Simulation summary

tetragonal Ga2RuNi (P4/mmm), (111)-oriented surface | RPBE (remark: on (111), nearest to Ru) | DFT-RPBE H2S dissociation barrier starting from the gas-phase molecule 0.00 eV
PrPd2Al (Pnma), (101) surface | RPBE (remark: on (101), with the saddle 0.37 eV below the gas) | DFT-RPBE H2S dissociation barrier starting from the gas-phase molecule 0.00 eV